Computed values

## GaS(0001) on an InS(101) substrate
r²SCAN+rVV10 results
work per unit area to separate the interface into two free surfaces: 0.336 J m-2
shortest film–substrate distance: 3.29 angstrom
interface dipole barrier: -0.285 eV

## CrVTa in Cmcm, No. 63
DFT (PBEsol) results
G: 91 GPa
modulus of elasticity: 241 GPa